[r²SCAN+rVV10] NaCN [Imm2]: magnetic moment = 0.0 μB per atom
[DFT-r2SCAN] perovskite CaO₃Tc: density = 5.33 g/cm³, energy above competing phases = -56 meV/atom, cohesive energy = 5.81 eV/atom
[DFT-r2SCAN] CoH₇K₂ [P6₃mc]: formation energy = -0.2 eV per atom
[PBE0] K2LiInF6 [R3]: formation energy = -2.8 eV per atom
[r²SCAN+D4] GaCH₃Cl₂ [C2/m]: theoretical band gap = 5.2 eV
[r²SCAN+U] CrMn₂O₈P₂ [P2₁/c]: largest atomic moment = 4.18 μB, magnetisation = 0.00 T, lead of parallel spins over the best other order = -13 meV per magnetic atom
[DFT-r2SCAN] B₄Co₉U₅ [P6/mmm]: density = 12.75 g/cm³, cohesive energy = 5.45 eV/atom, states at Fermi level = 0.718 per eV per atom
[DFT-r2SCAN] AgCs₂LiTe₄ [I4̄m2]: magnetic moment = 0.0 μB per atom
[r²SCAN+U+rVV10] W3Mo2Cl15 [R-3]: volume = 24 Å³ per atom
[DFT-HSE06] HO₃RbS [R3m]: theoretical band gap = 7.7 eV
[DFT-HSE06] As₂CdMg₂ [P3m1]: volume = 22 Å³ per atom
[r²SCAN+rVV10] Br₅In₄Na [Amm2]: density = 4.91 g/cm³, energy above competing phases = 61 meV/atom, cohesive energy = 2.80 eV/atom